DFT results

According to DFT-HSE06, TiTaCo6 intermetallic [Fm-3m] has a density of states within about 0.2 eV of the Fermi level of 0.210 states/eV per atom.
At the DFT-PBEsol level, Nb2NiBi intermetallic [P2_1/m] (+1% isotropic strain within the (010) plane) shows a density of states within about 0.2 eV of the Fermi level of 0.832 states/eV per atom, an energy relative to the unstrained cell of 1.119 meV/atom and a mean in-plane stress, positive in tension of 0.918 GPa.
According to DFT-PBEsol, LuInSn2 [P4/nmm] (+3% shear strain between [110] and [001]) has a density of states within about 0.2 eV of the Fermi level of 0.432 states/eV per atom, an energy relative to the unstrained cell of 1.585 meV/atom and a shear stress of 0.638 GPa.
At the MS0 level, TiRuNi3Al3 intermetallic [Amm2] (+1.6% [100] uniaxial strain) shows a density of states within about 0.2 eV of the Fermi level of 0.598 states/eV per atom.
According to v2-sregTM, HfTiRhAg3 intermetallic [P4mm] has a density of states within about 0.2 eV of the Fermi level of 0.498 states/eV per atom, a spin polarisation near the Fermi level of 15.29 % and a largest spin moment on one atom of 0.457 μB.
According to r²SCAN+SOC, TiNb5NiPt intermetallic [Pmm2] (+1.5% biaxial strain parallel to (100), zero out-of-plane strain) has a density of states within about 0.2 eV of the Fermi level of 0.794 states/eV per atom.
According to DFT-r2SCAN, CrAl intermetallic [Pm-3m] (remark: not the ground state) has a density of states within about 0.2 eV of the Fermi level of 0.326 states/eV per atom, a mean Fermi velocity of 4.501 10⁵ m/s, a spin polarisation near the Fermi level of -57.00 %, a shear modulus (Hill average) of 102.6 GPa, a Young's modulus (Hill average) of 242.8 GPa and an elastic constant C11 of 214.1 GPa.
According to PBEsol+SOC, CoPd4Al5 intermetallic [P4/mmm] has a density of states within about 0.2 eV of the Fermi level of 0.352 states/eV per atom, a largest spin moment on one atom of 0.619 μB and a largest orbital moment on one atom, in size of 0.026 μB.
According to r²SCAN+SOC, Pt4GeTe5 [R-3m] has a density of states within about 0.2 eV of the Fermi level of 0.471 states/eV per atom.
At the DFT-HSE06 level, NbMnPd6 [P4/mmm] shows a density of states within about 0.2 eV of the Fermi level of 0.172 states/eV per atom, a spin polarisation near the Fermi level of 10.03 % and a largest spin moment on one atom of 4.555 μB.
According to DFT (LDA), Ni2B [I4/mcm] has a density of states within about 0.2 eV of the Fermi level of 0.607 states/eV per atom.
At the DFT-HSE06 level, Hf3VCo4 [P4/mmm] (+1% biaxial strain in the (001) plane) shows a density of states within about 0.2 eV of the Fermi level of 0.291 states/eV per atom, a spin polarisation near the Fermi level of 50.17 % and a largest spin moment on one atom of 1.664 μB.